Simulation summary

We ran DFT-HSE06 on Mo$_2$RuNb (space group P4/mmm, No. 123) and found that its elastic Debye temperature θ$_D$ is 415.3 K.
When Cs$_6$H$_4$IBr (space group C2/m, No. 12) is calculated with DFT-PBEsol, the ΔE$_f$ is -0.7 eV per atom.
We ran DFT-PBEsol on PbScMg$_2$ (space group P4/mmm, No. 123) and found that its ΔE$_f$ is -0.3 eV per atom.
We ran DFT-r2SCAN on InHg$_2$AgTeSe$_3$ (space group Cm, No. 8) and found that its maximum zone-centre phonon frequency ω$_{max}$ of the modelled cell is 197.1 1/cm and its mixing energy relative to AgHg$_2$InSe$_4$ and AgHg$_2$InTe$_4$ in the I$\bar{4}$2m structure is 5.905 meV/atom.
When TiTaRe2Mo4 (space group R-3m) is calculated with DFT-PBEsol, the single-crystal elastic constant C33 is 434.9 GPa, the single-crystal elastic constant C44 is 143.4 GPa, the polycrystalline Poisson's ratio ν (Hill average) is 0.298, the isotropic aggregate V$_P$ is 5.828 km s⁻¹, the aggregate shear-wave velocity V$_S$ is 3.125 km s⁻¹ and the elastic Debye temperature θ$_D$ is 418.6 K.
We ran AK13 on SrGa2Ge2O8 (space group P-3) and found that its calculated bandgap energy is 4.8 eV.
When As1 In1 S1 Se3 (space group P1) is calculated with DFT-PBEsol, the aggregate shear-wave velocity V$_S$ is 1.464 km s⁻¹ and the elastic Debye temperature θ$_D$ is 161.9 K.
When TaNiO$_4$ (space group I$\bar{4}$m2, No. 119) is calculated with N12, the ΔE$_f$ is -1.8 eV per atom.
We ran r2SCAN+D3(BJ)-ATM on MgP$_2$ (space group Pna2$_1$, No. 33) and found that its hole effective mass (harmonic mean over directions) is 0.857 mₑ.
When CrVB (space group Ima2, No. 46) is calculated with DFT-r2SCAN, the calculated bandgap energy is 0.0 eV.
We ran CHGNet 0.3.0 (machine-learned potential) on ordered LaAl$_{0.25}$Ga$_{0.75}$ (space group Cm, No. 8) (biaxial ε$_∥$ = -2%, (001) plane) (remark: doubtful: it relaxed to a cell whose proportions differ from the given one's by over 8%) and found that its strain-induced change in total energy is 2.928 meV/atom and its average in-plane normal stress (+ tensile, − compressive) is -0.820 GPa.
When ordered NiSe$_{0.25}$Te$_{0.75}$ (space group R3m, No. 160) is calculated with DFT-PBEsol (remark: without LO-TO splitting), the highest optical phonon frequency at Γ is 274 1/cm.
We ran vdW-DF3-opt1 on Pd (+2.4% uniaxial strain parallel to [110]) and found that its DOS within ~0.2 eV of E$_F$ is 2.227 states/eV per atom and its mean Fermi speed is 2.901 10⁵ m/s.
We ran DFT-PBEsol on Ba3Sc2O7 (space group I4/mmm) and found that its single-crystal elastic constant C33 is 187.3 GPa, its single-crystal elastic constant C44 is 40.55 GPa, its polycrystalline Poisson's ratio ν (Hill average) is 0.295, its isotropic aggregate V$_P$ is 5.649 km s⁻¹, its aggregate shear-wave velocity V$_S$ is 3.046 km s⁻¹ and its elastic Debye temperature θ$_D$ is 407.6 K.
We ran DFT-r2SCAN on Ga4AlP4As (space group I-4m2) and found that its unit-cell parameter a is 3.891 Å, its unit-cell edge length c is 27.46 Å, its ρ is 4.030 g cm⁻³ and its mean distance to the closest neighbouring atom is 2.375 Å.
When TiGeO4 (space group I-4m2) (-1% biaxial strain in the (001) plane) is calculated with DFT-HSE06, the calculated minimum direct band gap is 4.362 eV, the strain-induced change in total energy is 2.135 meV/atom and the average in-plane normal stress (+ tensile, − compressive) is -3.277 GPa.
We ran DFT-HSE06 on Cu$_3$AsTe$_4$ (space group I$\bar{4}$2m, No. 121) and found that its calculated bandgap energy is 0.0 eV.
We ran DFT-r2SCAN on Ir$_3$Mo (space group Pm$\bar{3}$m, No. 221) and found that its resistivity ρ at 300 K is 16 μΩ·cm.
When K2YBiS4 (space group P2/m) is calculated with DFT (LDA), the calculated bandgap energy is 2.1 eV.
When Cs2K2ZnP2 (space group R-3m) (+1.5% biaxial strain in the (11-20) plane) is calculated with WC, the strain-induced change in total energy is 1.805 meV/atom and the average in-plane normal stress (+ tensile, − compressive) is 0.498 GPa.
We ran DFT-r2SCAN on Ra$_2$NaO$_6$Br (space group Fm$\bar{3}$m, No. 225) and found that its calculated bandgap energy is 1.3 eV.
We ran AM05 on CrWCu2Al2 (space group P4mm) and found that its cell volume per atom is 13 Å3/atom.
When CdPb$_2$S$_3$ (space group Immm, No. 71) (biaxial ε$_∥$ = +1.5%, (001) plane) is calculated with PET-MAD-S 1.6 (machine-learned potential), the cell volume per atom is 25 Å3/atom.
We ran PBE0 on Ag$_2$PdNiO$_4$ (space group P2/m, No. 10) (biaxial ε$_∥$ = +2%, (001) plane) and found that its calculated bandgap energy is 2.4 eV.